Computed values

According to one-shot HSE06 on r2SCAN+rVV10 orbitals and geometries, a free-standing (110) film of 6 cation layers cut from tetragonal (P42/nmc) HfO2 (indexed on a 3.6 × 3.6 × 5.2 Å cell, with 1 HF taken up on each face per 26 Å² cell) (remark: this method missed its lab check; it may have no barrier to the lower form; sensitive to the arrangement of H; only metastable; the k-mesh can miss a band edge) has an E_vac − E_VBM(bulk) averaged over both surfaces of 8.91 eV.

According to one-shot HSE06 on r2SCAN+rVV10 orbitals and geometries, a polar o-phase (Pca21) ZrO2 (110) film with 8 layers of metal ions and vacuum on both sides (polar axis along c, 1 NH3 adsorbed on each surface per 37 Å² cell) (remark: this method missed its lab check; sensitive to the arrangement of H; the k-mesh can miss a band edge) has an E_vac − E_VBM(bulk) averaged over both surfaces of 6.86 eV.

According to HSE06 on r2SCAN+rVV10 geometries, an isolated slab with 6 metal-atom layers built from bulk P42/nmc Hf0.5Zr0.5O2 in the (001) orientation (cations ordered in alternating Hf and Zr planes, 2 NH3 added to each face of the 26 Å² surface cell, Miller indices for a 3.6 × 3.6 × 5.2 Å cell) (remark: not checked against measurements; it may have no barrier to the lower form; sensitive to the arrangement of H; only metastable; the k-mesh can miss a band edge) has an ionisation potential averaged over the two faces of 5.04 eV.